interstitial Ga near the interface of a-SiO<sub>2</sub> on a-InGaZnO<sub>4</sub> (interface model 2), 0.5 Å into the amorphous InGaZnO4 from interface 2, bonded to 5 O at charge +3, bonded to 1 In + 3 O at charge +1, Fermi level at the VBM of amorphous InGaZnO4, against α-Ga; hybrid DFT (HSE06) (remark: one site in one model; includes a wider rearrangement of the stack; the defect moves or rebonds away from this site; not converged with the cell's size; a hybrid's energy for a metal is a doubtful reference; not checked against measurements); ΔH<sub>f</sub> (q = +2): -4.43 eV
a-In-Zn-O (In:Zn = 5:1) containing an Cl_i defect, at a site where it rests at charge -1 as a chloride ion, with Cl bonded to In at 2.65 Å, In at 2.74 Å, In at 2.82 Å, In at 2.93 Å, Fermi level at the conduction band minimum, against ½Cl2; DD-PBE0 (remark: a learned potential made the glass; not checked against measurements; one site in one model; includes a lasting rearrangement of the glass); charged-state formation energy (q = -1): -0.15 eV
Al(CH<sub>3</sub>)<sub>2</sub>ClI adsorbate on D0₂₃-type ZrAl<sub>3</sub>(110), Al termination; RPBE//rev-vdW-DF2 (remark: the same calculation in rev-vdW-DF2 missed its lab check); ΔE<sub>form</sub>, energy zero set by solid Al and CH<sub>4</sub>, HCl, HI and H<sub>2</sub> gases: -1.65 eV
CHOH adsorbed on Mo(110) already carrying 2.9 (CH<sub>3</sub>)<sub>3</sub>CN adsorbates per square nanometre, supercell area of 1.75 nm²; rev-vdW-DF2 (remark: this method missed its lab check on clean surfaces); ΔE<sub>form</sub> with CH<sub>4</sub>, H<sub>2</sub>O and H<sub>2</sub> gases as the energy reference: 1.18 eV
atomic H adsorbed on Si-terminated CoSi2(111) precovered with 1.3 iPr-amd per nm², 1.49 nm² cell, iPr-amd: N,N'-diisopropylacetamidinate; RPBE//rev-vdW-DF2 (remark: the same calculation in rev-vdW-DF2 missed its lab check on clean surfaces); E<sub>f</sub> [reference species: H<sub>2</sub>(g)]: -0.24 eV
atomic Al adsorbed on Ru(0001) precovered with 13.8 Al per nm², 1.02 nm² cell; r2SCAN+rVV10//rev-vdW-DF2 (remark: the same calculation in rev-vdW-DF2 missed its lab check on clean surfaces; the surface itself rearranges); formation energy, Al(s) reference: -0.75 eV; ΔE<sub>ads</sub> relative to the clean surface (positive = weaker adsorption): 0.04 eV
F on O's site in amorphous Ga-Zn oxide (Ga:Zn = 2:1), at an O site originally bonded to Ga at 1.84 Å, Ga at 1.88 Å, Zn at 1.96 Å, Fermi level at the conduction band minimum, against ½F2 and ½O2; HSE06 (relaxed in HSE06) (remark: a learned potential made the glass; not checked against measurements; one site in one model); charged-state formation energy (q = -1): 0.49 eV
C<sub>2</sub>H<sub>5</sub> adsorbed on Rh(111) already carrying 3.0 PF<sub>3</sub> adsorbates per square nanometre, supercell area of 1.01 nm²; rev-vdW-DF2 (remark: this method missed its lab check on clean surfaces); E<sub>f</sub> (vs. CH<sub>4</sub>(g), H<sub>2</sub>(g)): 0.87 eV; ΔE<sub>ads</sub> relative to the clean surface (positive = weaker adsorption): -0.08 eV
CH<sub>2</sub>CHCHC adsorbed on Al/Cu-terminated η2-CuAl(001) (axes b < c < a); RPBE//rev-vdW-DF2 (remark: the same calculation in rev-vdW-DF2 missed its lab check); E<sub>f</sub> (vs. CH<sub>4</sub>(g), H<sub>2</sub>(g)): 5.63 eV
CN adsorbed on Si-terminated Mo3Si(110) precovered with 17.7 Si per nm², 1.35 nm² cell; optB88-vdW//rev-vdW-DF2 (remark: the same calculation in rev-vdW-DF2 missed its lab check on clean surfaces; the surface itself rearranges; the search may have missed a lower arrangement of the layer); ΔE<sub>form</sub> with CH<sub>4</sub>, NH<sub>3</sub> and H<sub>2</sub> gases as the energy reference: 2.40 eV; ΔE<sub>ads</sub> relative to the clean surface (positive = weaker adsorption): -0.07 eV
SiH<sub>3</sub> adsorbed on Si-terminated PtSi(011) (axes b < a < c) precovered with 10.1 F per nm², supercell area of 1.58 nm²; r2SCAN+rVV10//rev-vdW-DF2 (remark: the same calculation in rev-vdW-DF2 missed its lab check on clean surfaces; the surface itself rearranges; the layer rearranges into a lower form than its reference; an adsorbed state may be short-lived; may include a further rebuilding of the surface); E<sub>f</sub> (vs. SiH<sub>4</sub>(g), H<sub>2</sub>(g)): -0.66 eV; ΔE<sub>ads</sub> relative to the clean surface (positive = weaker adsorption): 0.39 eV
SiHCl2 adsorbed on Co/Si-terminated CoSi(100) precovered with 1.9 (Cp) per nm², 1.56 nm² cell; r2SCAN+rVV10//rev-vdW-DF2 (remark: the same calculation in rev-vdW-DF2 missed its lab check on clean surfaces; the slab's lower magnetic state isn't used); ΔE<sub>form</sub> with HCl, SiH<sub>4</sub> and H<sub>2</sub> gases as the energy reference: -3.48 eV
TiSi<sub>2</sub> (Cmcm), neutral missing Si atom; optB86b-vdW on r2SCAN geometries (remark: not checked against measurements); formation energy relative to bulk Si: 0.88 eV
vacant O site near the amorphous SiO<sub>2</sub>/monolayer MoS<sub>2</sub> interface, 2-coordinate site (bonded to Si) in a-SiO<sub>2</sub>, 6.5 Å away from interface 2, electron chemical potential at the single-layer MoS<sub>2</sub> VBM, O<sub>2</sub> molecules as reservoir; HSE06+D3(BJ) (remark: one site in one model; includes a wider rearrangement of the stack; not checked against measurements); ΔH<sub>f</sub> (q = +2): 6.74 eV
Ni(CH2CHCH) adsorbed on Ni-terminated δ-Ni2Si(100) (axes b < a < c) precovered with 8.6 SiCl per nm², 1.05 nm² cell; r2SCAN+rVV10//rev-vdW-DF2 (remark: the same calculation in rev-vdW-DF2 missed its lab check on clean surfaces; the layer rearranges into a higher form than its reference, and a lower one may exist; the layer has a lower arrangement that the search missed); formation energy relative to Ni(s), CH<sub>4</sub>(g) and H<sub>2</sub>(g): 4.81 eV; ΔE<sub>ads</sub> relative to the clean surface (positive = weaker adsorption): 1.80 eV
interstitial H in a non-crystalline In-Al-Zn mixed oxide (In:Al:Zn = 3:1:2 by moles of metal), site mean, E<sub>F</sub> set to the CBM, μ = ½E(H<sub>2</sub>); hybrid DFT (HSE06) (remark: a learned potential made the glass; not checked against measurements; some of its traps are shallow in r2SCAN, and may ionise in a larger cell); charged-state formation energy (q = -1): 0.48 eV
F on O's site in amorphous Ga-Zn oxide (Ga:Zn = 1:2), mean over 5 sites with 1 Ga + 1 Zn around the defect's anion, Fermi level at the conduction band minimum, against ½F2 and ½O2; hybrid DFT (HSE06) (remark: a learned potential made the glass; not checked against measurements; some of its traps are shallow in r2SCAN, and may ionise in a larger cell); charged-state formation energy (q = -1): 0.13 eV
CHCHCCHCH<sub>2</sub>CHC/Pt(111) adsorption system; optB88-vdW//rev-vdW-DF2 (remark: the same calculation in rev-vdW-DF2 missed its lab check); E<sub>f</sub> (vs. CH<sub>4</sub>(g), H<sub>2</sub>(g)): 6.53 eV
interstitial H near the interface of SiO2 on Si0.75Ge0.25(110) strained to Si, 9.4 Å into the Si0.75Ge0.25 from interface 2, bonded to 1 Ge + 1 Si at charge +1, bonded to 1 Si at charge -1, Fermi level at the VBM of Si0.75Ge0.25, against H2 molecules; DFT (r2SCAN) (remark: one site in one model; its depth differs with its charge; not checked against measurements); ΔH<sub>f</sub> (q = -1): 1.90 eV
interstitial Cl in a non-crystalline In-Ga-Zn mixed oxide (In:Ga:Zn = 2:3:1 by moles of metal), site where it sits as a chloride ion in charge state -1, Cl bonded to Zn at 2.40 Å and In at 2.50 Å, E<sub>F</sub> at the CBM, relative to ½Cl<sub>2</sub>; HSE06 (relaxed in HSE06) (remark: a learned potential made the glass; not checked against measurements; one site in one model; includes a lasting rearrangement of the glass); charged-state formation energy (q = -1): -1.96 eV
Rh(CO) on Al/Rh-terminated RhAl(110) in the presence of preadsorbed AlCl (4.9 × 10¹⁴ cm⁻²), supercell area of 1.01 nm²; r2SCAN+rVV10//rev-vdW-DF2 (remark: the same calculation in rev-vdW-DF2 missed its lab check on clean surfaces); E<sub>f</sub> (vs. Rh(s), CH<sub>4</sub>(g), H<sub>2</sub>O(g), H<sub>2</sub>(g)): 0.07 eV; ΔE<sub>ads</sub> relative to the clean surface (positive = weaker adsorption): -1.85 eV
Co(CO)* on Al/Co-terminated CoAl(110) precovered with 13.2 Al*/nm², supercell area of 0.91 nm²; RPBE//rev-vdW-DF2 (remark: the same calculation in rev-vdW-DF2 missed its lab check on clean surfaces); E<sub>f</sub> (vs. Co(s), CH<sub>4</sub>(g), H<sub>2</sub>O(g), H<sub>2</sub>(g)): 0.06 eV; ΔE<sub>ads</sub> relative to the clean surface (positive = weaker adsorption): -2.05 eV
O-site N near the a-Al<sub>2</sub>O<sub>3</sub>/a-InGa<sub>3</sub>Zn<sub>2</sub>O<sub>8</sub> interface, 2.5 Å into the amorphous InGa3Zn2O8 from interface 1, at a site bonded to 2 Ga + 2 Zn, Fermi level at the VBM of amorphous InGa3Zn2O8, against N2 molecules and O2 molecules; HISS (remark: one site in one model; not checked against measurements); ΔH<sub>f</sub> (q = 0): 4.71 eV; ΔH<sub>f</sub> (q = -1): 7.01 eV
O vacancy close to the GaAs(110)/HfO<sub>2</sub> interface, 5.4 Å into the amorphous HfO2 from interface 1, the upper (110) face of GaAs against HfO2, at a site bonded to 3 Hf, Fermi level at the VBM of GaAs, against O2 molecules; DFT (r2SCAN) (remark: one site in one model; not checked against measurements); ΔH<sub>f</sub> (q = +1): 5.93 eV; ΔH<sub>f</sub> (q = 0): 6.76 eV
interstitial F in amorphous In-Ga-Zn oxide (In:Ga:Zn = 3:1:1), at a site where it rests at charge -1 as a fluoride ion, with F bonded to In at 2.24 Å, In at 2.35 Å, In at 2.47 Å, Fermi level at the conduction band minimum, against ½F2; HSE06 (relaxed in HSE06) (remark: a learned potential made the glass; not checked against measurements; one site in one model); charged-state formation energy (q = -1): -3.05 eV
interstitial O in a non-crystalline In-Ga-Zn mixed oxide (In:Ga:Zn = 2:1:2 by moles of metal), at a site where it rests at charge 0 as a peroxide ion, with O bonded to Zn at 2.10 Å, In at 2.20 Å, In at 2.23 Å, and O bonded to In at 2.30 Å, In at 2.41 Å, In at 2.44 Å, Fermi level at the conduction band minimum, against ½O2; HISS (remark: a learned potential made the glass; not checked against measurements, and a related check on crystals missed; a single hole may be bound too weakly; one site in one model); charged-state formation energy (q = -1): 0.50 eV
H interstitial near the interfaces of HfO<sub>2</sub> on SiO<sub>2</sub> on Si(110), 1.2 Å into the Si from interface 1, the upper (110) face of Si against SiO2, bonded to 1 O at charge +1, bonded to 1 Si at charge -1, Fermi level at the VBM of Si, against H2 molecules; HISS (remark: one site in one model; not checked against measurements); ΔH<sub>f</sub> (q = 0): 1.02 eV
Al(N(CH3)2)Cp adsorbed on Al/Cu-terminated θ-CuAl2(101); optB88-vdW//rev-vdW-DF2 (remark: the same calculation in rev-vdW-DF2 missed its lab check); E<sub>f</sub> (vs. Al(s), CH<sub>4</sub>(g), NH<sub>3</sub>(g), H<sub>2</sub>(g)): 5.60 eV
SiH/Ir(100) adsorption system; rev-vdW-DF2 (remark: this method missed its lab check); E<sub>f</sub> (vs. SiH<sub>4</sub>(g), H<sub>2</sub>(g)): -2.98 eV
a Ga vacancy near the interface of Al2O3 on As-terminated In0.5Ga0.5As(001), 5.4 Å into the In0.5Ga0.5As from interface 1, the upper As-terminated (001) face of In0.5Ga0.5As against Al2O3, at a site bonded to 4 As, Fermi level at the VBM of In0.5Ga0.5As, against α-Ga; DFT (r2SCAN) (remark: one site in one model; the defect moves or rebonds away from this site; not converged with the cell's size; not checked against measurements); ΔH<sub>f</sub> (q = 0): 3.02 eV
atomic Ni on NiSi<sub>2</sub>(111), Si termination, precovered by 15.6 Ni per nm², supercell area of 1.15 nm²; rev-vdW-DF2 (remark: this method missed its lab check on clean surfaces); formation energy, Ni(s) reference: 0.65 eV; ΔE<sub>ads</sub> relative to the clean surface (positive = weaker adsorption): 0.93 eV
atomic H adsorbed on Al-terminated γ-TiAl(110) precovered with 15.3 Al per nm², supercell area of 1.37 nm²; optB88-vdW//rev-vdW-DF2 (remark: the same calculation in rev-vdW-DF2 missed its lab check on clean surfaces); E<sub>f</sub> [reference species: H<sub>2</sub>(g)]: -0.39 eV; ΔE<sub>ads</sub> relative to the clean surface (positive = weaker adsorption): 0.16 eV